Formula & Symmetry & Functional & Remark & Energy of mixing from PdSe and NiSe in the P63/mmc structure [meV/atom] \\
\hline
Ni3Pd5Se8 & C2/m & vdW-DF-cx & doubtful: it includes the strain energy of another functional's geometry & 34.39 \\